Computed values

1. amorphous C₅₀H₅₀ (density 1.738 g/cm³): r²SCAN+rVV10 (remark: a learned potential made the glass) harmonic phonon specific heat at 500 K 1.84 kJ/(kg K), harmonic phonon specific heat at 600 K 2.13 kJ/(kg K)